DFT results

Compound & Space group & Functional & Result \\
\hline
orthorhombic CuNb$_2$S$_4$ & Pmc2$_1$ & GGA-PBE & V/N 18.6 Å³/atom \\
rhombohedral LuBiCd$_2$O$_6$ & R$\bar{3}$ & r2SCAN+rVV10 & formation energy per atom -1.87 eV/atom \\